Within HSE06 on r2SCAN geometries, an O atom (bonded to 1 In and 2 Ga; 3.74 Å from the defect) at an O vacancy (charge +2; the missing O was bonded to 1 In and 2 Ga; nearest metals Ga at 2.0 Å, In at 2.4 Å, Ga at 2.6 Å, Zn at 2.6 Å and In at 3.2 Å) in amorphous 1:2:1 indium-gallium-zinc oxide (remark: such values missed their lab check; a learned potential made the glass; includes a lasting rearrangement of the glass) is found to have a C_Q(¹⁷O) of 6.43 MHz. Within HSE, a chlorine interstitial defect in HfO4Si (I41/amd) (remark: the guest may have taken a host atom's site; this charge state isn't settled) is found to have a shortest Cl–Hf bond length, q = -3 of 2.39 angstrom. Within HSE, polar orthorhombic (space group No. 29) HfO2 co-substituted with La (6.25% of cation sites) and Al (6.25% of cation sites) plus compensating O-site vacancies (3.12% of O sites) (σ = 0, Hf28La2Al2O62 SQS (one configuration), monodomain, direction 1 = longest axis, direction 3 = +P defined from the fluorite structure) (remark: not checked against measurements; the polar phase is strongly distorted) is found to have an e33 of -1.66 C m⁻², an e31 of -1.96 C m⁻², an e32 of -1.60 C m⁻², an e15 of -0.25 C m⁻² and an e24 of 0.65 C m⁻². the reaction MoF6* + Si* → MoF5* + SiF* on Si-terminated hexagonal MoSi2(10-11) was studied in r2SCAN+rVV10//rev-vdW-DF2 (remark: this method puts whole depositions too far uphill; the surface itself rearranges), where its energy change of the surface reaction, each species adsorbed on its own equals -1.00 eV. the third transition state in the aqueous cleavage of the Si-Sn bond of Si(OH)3-SnH3 (a cluster model of SiGeSn) by water (3 further explicit waters, in pure water, associative path; at this point: Si-O forms) was studied in B3LYP-D4/C-PCM, where its length of the Si–Sn bond to the leaving group equals 4.731 angstrom, its imag. freq. (abs. value) equals 126 cm⁻¹, its d(Si–O) of the forming bond equals 2.212 angstrom and its angle between the forming bond and the leaving-group bond equals 46 deg. Within GGA-PBEsol, the band of the bend of SiH bonded to Cl and two Ge (the higher in wavenumber of 2 such; one mode per cell) at the reacting site before the step Cl* + H* → HCl(g) (with both atoms from the first of two neighbouring top atoms that aren't dimerised (SiH-Cl and SiH-H); each site atom also has an outer H) on otherwise H-covered Ge(001)-2×1, with its top layer of Si (lateral cell size 2.6 nm²) (remark: not checked against measurements) is found to have a per-cell infrared absorption intensity for light polarized normal to the surface of 16 km/mol. Within rev-vdW-DF2//r2SCAN+rVV10, acetylacetone (enol) adsorbed on Si(110), with one H on each top Si atom (undissociated, 0.80 molecules/nm²) (remark: not checked against measurements; at best metastable, as a reacted form is lower in r2SCAN+rVV10) is found to have an energy of adsorption, negative when adsorption is favorable of -0.40 eV. Within optB88-vdW//rev-vdW-DF2, the surface reaction CCCH2CH(O)O_ads → CCCHCH(O)O_ads + H_ads on single-crystal W(110) (remark: not checked against measurements) is found to have an energy change of the surface reaction, each species adsorbed on its own of 0.25 eV. the dissociative attachment process e + CH3CHF2 → H⁻ + CHF2CH2 in the gas phase (parent molecule: 1,1-difluoroethane) was studied in CCSD(T)//ωB97X-D3(BJ) (remark: not checked against measurements), where its thermochemical onset at 0 K equals 3.73 eV. Within HSE06//r2SCAN+rVV10, the reaction H(surface) + 1/2 Br2(g) → Br(surface) + 1/2 H2(g) on Si0.5Ge0.5(100)-(2×1), with one H on each dimer atom, after replacing 3.3 H per nm² by Br (1.23 nm² cell) (remark: r2SCAN+rVV10 missed its lab check on metals; one random arrangement of the alloy) is found to have a coverage-averaged reaction energy, 0 → this coverage of -1.26 eV. Within LAK + Boltzmann transport with a constant relaxation time, purple plague (Al2Au) (crystal structure from r2SCAN) (remark: the same calculation in r2SCAN missed its lab check on Hall coefficients for a constant mean free path) is found to have a low-field Hall coefficient R_0 at T = 295 K of 1.60 ×10⁻¹⁰ m³/C. Within rev-vdW-DF2, the reaction SiH4* → SiH3* + H* on Si-terminated NbSi2(10-12) (remark: this method missed its lab check) is found to have a forward barrier E_a,fwd, referenced to the adsorbed reactant of 0.03 eV and a TS energy vs. gas-phase reactant of -0.82 eV. the splitting of a free RuH2(PF3)4 molecule into neutral RuH(PF3)4 and H fragments was studied in ωB97M-V//ωB97X-D3(BJ) (remark: not checked against measurements), where its bond dissociation energy at 0 K equals 3.26 eV. Within r2SCAN+rVV10 with PBEsol's Born charges and ε∞, a rutile cell of 8 TiO2 formula units with substitution of 1 La for Ti and 1 F for O (lowest in energy of the configurations sampled, zero-stress P1 structure, undistorted rutile axes a ≤ b, monodomain at 0 K with strain held fixed) (remark: this method missed its lab check; the rutile cell is partly reconstructed; the cell is polar, so this may be a frozen ferroelectric's response; undoped rutile TiO2 comes out much too soft) is found to have a smallest principal value of the zero-frequency dielectric tensor of 14.3, a middle eigenvalue of the static dielectric tensor of 50.7 and a max. principal static k-value of 52.1. Tetrakis(dimethylamido)hafnium adsorbed on a full inhibitor layer of CF3COOH (bound by CF3COOH → C2O2F3* + ½ H2; 6.3 per nm²), less one molecule per cell, on clean Ru(0001) surface (lateral cell area: 1.57 nm²) was studied in r2SCAN+rVV10 (remark: not checked against measurements; the adsorbed precursor is ionized, so this holds only at about one per cell), where its adsorption energy of the intact molecule, negative when bound equals -0.88 eV. the splitting of a free RuF2Cl molecule into neutral RuFCl and F fragments was studied in CCSD(T)//ωB97X-D3(BJ) (remark: not checked against measurements), where its bond dissociation energy at 0 K equals 3.32 eV. gaseous SiH3(OAc) (name: (acetato)silane) was studied in B2GP-PLYP-D3(BJ)//ωB97X-D3(BJ) (remark: not checked against measurements; the ion is at best metastable), where its adiabatic electron affinity (AEA) equals -0.65 eV and its anion VDE equals 1.35 eV. Within GGA-PBEsol, the Σ3 [1-10] (22-1)/(001) asymmetrical tilt grain boundary in bcc niobium (remark: the same calculation in r2SCAN missed its lab check) is found to have a γ_GB of 0.812 J m⁻². A pair made of a gallium dopant on a hafnium site and a missing oxygen atom in ordered Hf0.5Zr0.5O2 (Pc) (alloy with ordered site occupancies, energetically preferred defect structure taken separately for each charge) was studied in HSE (remark: its two charges lie on unlike sites or axes; not checked against measurements), where its defect level E(+1/-1) − E_v, hydrostatic strain with ΔV/V₀ = -1.5% equals 3.791 eV, its defect level E(+1/-1) − E_v, hydrostatic strain with ΔV/V₀ = +1.5% equals 3.703 eV, its defect level E(+1/-1) − E_v, (001) biaxial strain of -2% equals 3.790 eV, its defect level E(+1/-1) − E_v, (001) biaxial strain of +2% equals 3.687 eV, its (+1/-1) charge transition level above the VBM at -1% strain under uniaxial stress along [100] equals 3.754 eV and its (+1/-1) charge transition level above the VBM at +1% strain under uniaxial stress along [100] equals 3.744 eV. Within r2SCAN ΔSCF, the metal atom (of those within 4 Å) whose 1s level changes most at an O vacancy (charge +2) in a-InGaZnO4 model prepared by cooling at 3 K/ps (remark: not checked against measurements; a learned potential made the glass; some sites include a lasting rearrangement of the glass) is found to have an In 3d XPS BE shift variability between sites where the probed atom is In (1 SD, n = 11) of 0.27 eV and a Zn 2p XPS BE shift variability between sites where the probed atom is Zn (1 SD, n = 11) of 0.28 eV. Within HSE06 on r2SCAN geometries, an O atom (bonded to 2 Ga and 1 Zn; 2.77 Å from the defect) at an O vacancy holding one H (charge -1; as H on metal; the missing O was bonded to 3 Ga; nearest metals Ga at 1.3 Å, Ga at 2.0 Å, Ga at 2.4 Å, Ga at 3.0 Å and Ga at 3.5 Å) in amorphous GaZnO_x (Ga/Zn = 5/1) (remark: such values missed their lab check; a learned potential made the glass; metals trap two of the electrons, and in HSE06 such forms are almost never as stable as charge +1) is found to have a C_Q(¹⁷O) of -5.10 MHz. iPr-dad adsorbed on Co/Si-terminated CoSi2(110) (iPr-dad: 1,4-diisopropyl-1,4-diazabutadiene) was studied in detailed balance with unit sticking on r2SCAN+rVV10//rev-vdW-DF2 (remark: the same calculation in rev-vdW-DF2 missed its lab check on binding energies), where its log10(k_d/s⁻¹) for desorption at 200 °C equals -12.1, its log10(k_d/s⁻¹) for desorption at 300 °C equals -6.5 and its log10(k_d/s⁻¹) for desorption at 400 °C equals -2.6. Within r2SCAN-D4/SMD//B3LYP-D4, the aqueous cleavage of the Si-O bond of Si(OH)2-O in the ring Si(OH)2O(SiH2O)4 (a cluster model of SiO2) by H3PO4 (3 additional explicit H₂O, etchant at 1 mol L⁻¹, associative reaction path) (remark: this method missed its lab check) is found to have a Gibbs energy change ΔG for forming the prereaction complex from the separated reactants at 25 °C of 0.9 kJ/mol, a Gibbs energy change from the separated reactants to the first intermediate (adduct) at 25 °C of 44.3 kJ/mol, a free energy of the hydrogen-transfer transition state TS2 with respect to the isolated reactants at 25 °C of 58.0 kJ/mol, a free energy of intermediate 2 (an adduct) with respect to the isolated reactants at 25 °C of 57.5 kJ/mol, a G_rel of the 3rd TS (Si-O bond-breaking step, T = 25 °C, zero at isolated reactants) of 61.3 kJ/mol and a relative Gibbs energy of the post-reaction complex (25 °C, separated reactants as zero) of 13.1 kJ/mol. Within optB88-vdW//r2SCAN+rVV10, H2 adsorbed on a full inhibitor layer of pyrrole (bound by pyrrole → C4H4N* + ½ H2; 4.6 per nm²) on bare Mo(110) (1.54 nm² cell) (remark: r2SCAN+rVV10 missed its lab check on layers' densities and losses) is found to have an adsorption energy of the intact molecule, negative when bound of -0.10 eV. Within r2SCAN+rVV10, a metal-ferroelectric-metal stack of (001)-oriented P4mm PbTiO3 and Pt(001) electrodes at zero bias (17 cation planes thick, ending in TiO2, fcc Pt strained to fit the film, abrupt single-domain model, with Hf in place of all the outermost cations at its top interface, polarized toward the top interface) (remark: not checked against measurements) is found to have a fraction of the bulk out-of-plane polarization retained at the center of the film of 109 %. the gas-phase dissociation OsMe4 → OsMe3 + CH3 was studied in PBE0-D3(BJ)//ωB97X-D3(BJ) (remark: not checked against measurements), where its bond dissociation energy at 0 K equals 2.95 eV. A vanadium dopant on an indium site in cubic In2O3 (indium site having 6 oxygen neighbours, mean distance 2.19 Å, excess of spin-up over spin-down worth 1 μB at charge +1 and 2 μB at charge 0) was studied in HISS (remark: the carrier changes its orbital on the way; the host also self-traps holes; such barriers missed their lab check, and real ones can be far lower), where its E_b (Marcus), hole capture, q = 0 equals 0.24 eV. The removal of one surface atom as MoO3(g) on monolayer MoS2 with 5.7 S per nm² replaced by O (lateral cell area of 1.40 nm²) was studied in r2SCAN+rVV10 (remark: not checked against measurements; an upper bound), where its E_rem, lowest value among the sites found, any ligands sourced from the surface equals 12.44 eV. Within HSE, Ni on Hf's site in monoclinic HfO2 (P21/c) (charge 0, spin 1, about C1 symmetry, nucleus: O with 3 Hf at 2.04 to 2.18 Å, 4.02 Å from the atom with the most spin) (remark: the ground state is unsure) is found to have a smallest-magnitude principal value of the ¹⁷O hyperfine tensor of -1.00 MHz, an oxygen-17 hyperfine interaction tensor eigenvalue with the middle absolute value of -1.20 MHz, an oxygen-17 hyperfine interaction tensor eigenvalue farthest from zero of -12.9 MHz and a core contribution to the ¹⁷O Fermi contact term of 3.17 MHz. the gas-phase dissociative ionization e⁻ + AlH(NMe2) → Al(NMe2)⁺ + H + 2 e⁻ was studied in CCSD(T)//ωB97X-D3(BJ) (remark: not checked against measurements), where its thermochemical onset at 0 K equals 9.67 eV. a shorted capacitor of polar (Pca21) Hf0.5Zr0.5O2 (001) between W(110) electrodes (8 cation planes thick, ordered alloy, bcc W strained to fit the film, abrupt single-domain model, polarization counted from cubic fluorite, with 1/2 O removed and 1/2 F added for each outermost cation at its top interface, polarized away from the top interface) was studied in RPBE on r2SCAN+rVV10 geometries (remark: not checked against measurements), where its out-of-plane internal field E_int in the film (positive if parallel to the polarization) equals 2.7 MV/cm. the reaction Ti(N(CH3)2)2Cl2* → Ti(CH3NCH2)(N(CH3)2)Cl2* + H* on Al-terminated Al3Ti(110) was studied in r2SCAN+rVV10//rev-vdW-DF2 (remark: the same calculation in rev-vdW-DF2 missed its lab check), where its forward barrier E_a,fwd, referenced to the adsorbed reactant equals 1.68 eV and its TS energy vs. gas-phase reactant equals -0.63 eV.